Relaxed structures from a DFT study of the aqueous oxidation of the Si-Si bond of SiH(OH)2-SiH3 (a cluster model of silicon) by H2O2 with NH3; 3 further explicit waters, its parts already together, multistep oxidation

They can include metastable forms and fragments. Learned potentials proposed many of the starting structures.

The reactants' complex (17 H, 1 N, 7 O and 2 Si atoms, singlet), relaxed in B3LYP-D4 in a continuum of water:
27
pbc="F F F"
O -0.124 0.632 -0.524
Si 0.937 1.814 -0.251
O 0.711 2.558 1.223
Si 3.124 0.922 -0.312
O -0.749 -1.255 1.948
O -0.076 -1.609 0.718
N -1.249 -0.537 -2.635
O 0.85 0.65 3.182
O -2.486 0.387 0.692
O -1.848 -2.815 -1.019
H -1.661 0.652 0.196
H 0.802 2.934 -1.228
H 0.777 1.941 1.995
H 3.316 -0.08 0.777
H 3.404 0.222 -1.599
H 4.183 1.959 -0.14
H -1.534 -0.726 1.626
H 0.005 -0.709 0.222
H -0.616 -0.703 -3.423
H -0.753 0.022 -1.866
H -1.539 -1.447 -2.216
H 1.749 0.291 3.226
H 0.308 -0.07 2.779
H -2.074 -0.031 -2.97
H -2.736 1.164 1.213
H -1.217 -2.484 -0.335
H -1.505 -3.683 -1.281

The products' complex (17 H, 1 N, 7 O and 2 Si atoms, singlet), relaxed in B3LYP-D4 in a continuum of water:
27
pbc="F F F"
O 0.71 -0.838 0.228
Si 1.418 -0.368 -1.13
O 2.443 0.908 -0.936
Si -1.274 -0.05 -2.736
O 1.591 0.21 2.523
O 0.293 0.068 -2.268
N -0.517 -3.127 0.56
O -1.538 0.374 1.009
O -0.893 2.902 0.228
O 1.728 2.588 1.077
H 1.264 -0.238 1.69
H 2.24 -1.43 -1.757
H 2.212 1.577 -0.237
H -1.322 -0.433 -4.169
H -1.953 1.257 -2.565
H -1.989 -1.076 -1.935
H -1.432 3.536 0.723
H 0.076 -3.928 0.316
H -0.805 -3.218 1.541
H 0.022 -2.189 0.41
H 0.854 0.15 3.148
H -0.719 -0.103 0.692
H -2.282 -0.066 0.573
H -1.355 -3.145 -0.032
H -1.226 2.009 0.501
H 1.661 1.847 1.723
H 0.794 2.781 0.823

An intermediate (17 H, 1 N, 7 O and 2 Si atoms, singlet), relaxed in B3LYP-D4 in a continuum of water:
27
pbc="F F F"
O 1.338 2.085 -0.253
Si -0.173 1.963 0.537
O -0.655 3.635 0.279
Si -1.98 1.095 -0.747
O 1.202 -0.107 1.875
O 0.177 0.152 0.863
N 0.862 -1.63 -1.138
O -1.551 -1.804 1.674
O -1.133 -3.507 -0.43
O 3.243 0.213 0.057
H 1.556 2.988 -0.528
H -0.17 2.187 2.008
H -0.831 3.892 -0.639
H -2.297 2.019 -1.877
H -1.792 -0.257 -1.349
H -3.222 1.01 0.078
H 2.033 -0.088 1.335
H 0.649 -0.893 -0.417
H 0.169 -2.405 -1.018
H 0.782 -1.23 -2.078
H 1.815 -1.981 -1.004
H -0.989 -1.034 1.404
H -2.44 -1.44 1.801
H -1.901 -3.516 -1.022
H -1.4 -2.933 0.333
H 4.05 0.607 0.42
H 2.656 0.98 -0.166
